Computed values

hexagonal Ni3Sn2Sb [P6/mmm]
functional: r2SCAN
density: 8.65 g/cm3
atomisation energy per atom: 3.97 eV/atom
DOS at the Fermi level: 0.638 per eV per atom

tetragonal GaZr2SbSe2 [P-4m2]
functional: r2SCAN
formation energy per atom: -1.1 eV/atom

orthorhombic KPr3C2Te3 [C2221]
functional: r²SCAN+rVV10
density: 5.43 g/cm3
ΔE vs. competing phases: 112 meV per atom
DOS at the Fermi level: 0.27 per eV per atom

tetragonal Mg3ZnIn8S16 [P-4m2]
functional: r²SCAN+rVV10
modulus of elasticity in shear: 28 GPa
Young's modulus: 76 GPa